Computed values

## NiCoRuSi$_{2}$ (space group Pmma)
MACE-MPA-0 (machine-learned potential) results
remark: doubtful: the cell and its end members may not have kept one structure
ΔH$_{mix}$ relative to NiCo$_{2}$Si$_{2}$ (Pmma) and NiRu$_{2}$Si$_{2}$ (Pmma): 6.522 meV atom⁻¹